Computed values

1. bare Ir(111), ordered monolayer of the thiol C6H5F9S (R-SH → RS* + ½ H2, R = 1H,1H,2H,2H-perfluorohexyl), 2.62 molecules per nm², 1 per cell: BEEF-vdW on rev-vdW-DF2 geometries (remark: not checked against measurements) substrate work function before coating 5.72 eV
2. bare (111)-oriented aluminum surface, ordered monolayer of the carboxylic acid C11H5F17O2 (R-COOH → RCOO* + ½ H2, R = 1H,1H,2H,2H-perfluorodecyl), 3.63 molecules per nm², 1 per cell: BEEF-vdW on rev-vdW-DF2 geometries (remark: not checked against measurements) substrate work function before coating 4.29 eV